Computed values

SnCdZn2O4 (Imm2, #44) / DFT-r2SCAN (remark: doubtful) / mean electron mass 0.67 electron masses
InCu2Zr5 (I4/mmm, #139) / LDA (VWN) / computed band gap 0.00 eV
AlRh3Gd2 (R-3m, #166), at 5 GPa / DFT-r2SCAN / density of states within about 0.2 eV of the Fermi level 0.411 states/eV per atom / spin polarisation near the Fermi level 11.79 % / largest spin moment on one atom 7.118 μB
GaInTe3 (Cmc2_1, #36) / PET-OMat-S+D3(BJ) (machine-learned potential) / volume 31.7 Å³ per atom